First-principles data

When yttrium carbonate in I2_13, cubic is calculated with DFT-r2SCAN, the heat of formation is -2.43 eV per atom.
We ran r2SCAN+U on CaNiPt3O8 in R-3m and found that its heat of formation is -1.25 eV per atom.
When Ag2GeS3 in Cc is calculated with DFT-r2SCAN, the heat of formation is -0.29 eV per atom. Measurements on Ag2GeS3 (Cmc21) find a formation enthalpy of -198 kJ/mol, or -0.342 eV/atom (298 K, EMF).
When alpha-zinc diphosphide is calculated with DFT-r2SCAN, the heat of formation is -0.33 eV per atom. In experiments on it, the formation enthalpy is -101.7 kJ/mol, or -0.3513 eV/atom (tetragonal, 298 K).